At the r²SCAN, of the electrons alone, at long wavelengths level, Mg$_{2}$SnSe$_{4}$ [Pnma, orthorhombic] shows an optical refractive index of 2.478 and an optical birefringence of 0.239.
At the HSE06 level, TlBr3 [R-3m] shows a calculated direct gap E$_{g}$^dir of 2.40 eV.
At the r2SCAN level, K$_{2}$Ta$_{2}$O$_{5}$ [P4/mmm, tetragonal] shows a magnetic moment per atom of 0.00 μ_B/atom.
At the r2SCAN level, cubic KBaNb₂O₆ [Fm3̄m] shows an average volume per atom of 13.3 Å3/atom.
At the r2SCAN level, NaI2F [P-6m2] shows an electronic dielectric constant of 3.66, a lowest Γ-point optical vibrational wavenumber of 55 cm^-1, a maximum zone-center phonon frequency with LO-TO splitting of 322 cm^-1, a lowest polar transverse optical phonon frequency ω$_{TO}$ of 55 cm^-1 and a static birefringence of 3.62.
At the the learned potential PET-OMATPES, at its own relaxed structure and not DFT's level, LuHfNiIr$_{5}$ [P4/mmm, tetragonal] shows an equilibrium volume predicted by a machine-learned interatomic potential of 15.25 Å3/atom, a formation energy from a machine learning potential at its own optimized geometries of -0.708 eV atom⁻¹ and an energy relative to competing phases from a machine-learning potential at its own optimized geometries of 85 meV per atom.
According to r²SCAN, for the best-conducting or the mean polarisation, Sr$_{2}$Pd$_{6}$B [Fm-3m, cubic] (remark: above a zero of ε1 at 0.73 eV that is too damped to count) has a lowest plasmon excitation energy (polarization-averaged or polarized along the best-conducting direction) of 11.75 eV.
According to PBEsol, SrIr$_{2}$As$_{2}$ [I4/mmm, tetragonal] has a ρ of 10.52 g/cc and an electronic density of states at the Fermi level N(E$_{F}$) of 0.42 per eV per atom.
According to r2SCAN, Ba$_{2}$HfO$_{4}$ [I4/mmm, tetragonal] (remark: without LO-TO splitting) has a highest Γ-point phonon frequency of 544 cm^-1.
At the PBEsol level, HfGeAs [P4/nmm, tetragonal] shows a ρ of 10.02 g/cc and an electronic density of states at the Fermi level N(E$_{F}$) of 0.34 per eV per atom.
According to a learned potential, which relaxed it where DFT didn't, TcP [P-6m2] has a volume after relaxation with a machine-learning potential only of 13.78 Å3/atom, a formation energy from geometry optimization with a machine learning interatomic potential alone of -0.494 eV atom⁻¹ and a ML-potential energy above competing phases at the potential's own optimised structure of 117 meV per atom.
At the G₀W₀@r²SCAN (with r²SCAN's spin-orbit coupling added) level, BaSnS$_{2}$ [R-3m, rhombohedral] shows a calculated spin-orbit-corrected G0W0 minimum direct gap of 2.19 eV and a calculated G₀W₀+SOC gap difference E$_{g}$(direct) − E$_{g}$(fundamental) of 0.03 eV.
At the r2SCAN level, LaNiCd2 [Cmcm] shows an average volume per atom of 21.6 Å3/atom.
At the r2SCAN level, BaLa$_{2}$Ti$_{3}$O$_{10}$ [Cmcm, orthorhombic] (remark: without LO-TO splitting) shows a highest Γ-point phonon frequency of 879 cm^-1.
At the AMSET (r²SCAN's bands fitted to HSE06's, with spin-orbit coupling) level, orthorhombic Bi2Se3 [Pnma] (temperature: 300, bands: hse06, carriers: electrons, doping: 19) shows an electron mobility at 300 K (AMSET) of 35 cm²/(V s), a μ$_{e}$ (AMSET, 300 K, second-best axis) of 43 cm²/(V s), a Fröhlich scattering fraction for electrons in the impurity-free crystal at 300 K of 97 %, an electron POP scattering rate at 300 K (undoped crystal) of 104.3 per ps and an AMSET thermopower at n = 10¹⁹ cm⁻³ and T = 300 K of -257 μV/K. In the lab, Bi2Se3 (tetradymite, R-3m) shows an electron mobility of 600 cm²/(V s) (298 K).
According to r2SCAN, FeSnSe2 [Pmmn] has a vertical energy spacing from the valence band edge to the next band below of 0.61 eV, a minimum interband spacing to the next-higher band over near-edge electron states of 0.15 eV and a smallest separation ΔE$_{min}$ to the next band for near-edge hole states of 0.35 eV.
According to PBEsol, Li$_{2}$CaSnS$_{4}$ [I-42m, tetragonal] has a ρ of 3.04 g/cc.
According to r²SCAN+rVV10, Na3Y4Ir2I6 [Pm] has a magnetic moment per atom of 0.00 μ_B/atom.
According to r²SCAN+rVV10, ScInSi$_{2}$Se$_{6}$ [R3, rhombohedral] has an average volume per atom of 24.7 Å3/atom.
According to r2SCAN, TbMo$_{6}$As$_{2}$S$_{6}$ [R-3, rhombohedral] has a K$_{0}$ of 86 GPa.
According to r²SCAN, for the best-conducting or the mean polarisation, YTa2O6 [Pmn21] has a lowest plasmon excitation energy (polarization-averaged or polarized along the best-conducting direction) of 1.90 eV.
According to r²SCAN+D4, SbAsO4 [P21/m] has a static ε$_{r}$ of 16.2.
According to r²SCAN+rVV10, AcGaO$_{3}$ [Cm, monoclinic] has a frequency of the lowest-lying optical mode of 113 cm^-1, a maximum zone-center phonon frequency with LO-TO splitting of 739 cm^-1, a combined spectral width of the hyperbolic regions of 421 cm^-1 and a lowest polar transverse optical phonon frequency ω$_{TO}$ of 121 cm^-1.
According to PBEsol, TiAl$_{2}$Si [I4/mmm, tetragonal] has a ρ of 3.67 g/cc and an electronic density of states at the Fermi level N(E$_{F}$) of 0.52 per eV per atom.